r²SCAN+rVV10 gives the reaction SiH2Cl2 → SiH2Cl* + Cl* (with one of the surface's OH pulled off it and onto the Si, so that the unit has no bond to the surface) on amorphous Al2O3 with 7.2 OH/nm² (A = 1.11 nm² per cell) (remark: a product has no bond to the surface, and might desorb; one patch of a glass that a learned potential made; other bonds change too; the slab has a lower form) a final-state (FS) bond length of the new Si–O bond of 1.61 Å and a final-state (FS) bond length of the new Cl–Al bond of 2.66 Å.